{"compound": "half-Heusler LiCaP", "system": "wavelength: 1550", "method": "crystal optics for second-harmonic generation (r²SCAN+rVV10's bands, shifted to HSE06's gap)", "birefringence at 1550 nm": 0.000}